Q: What does rev-vdW-DF2 give for the (001) surface of Pd3Ag2Sn (space group P2/m) (6.9 Å film)?
A: The WF is 4.77 eV.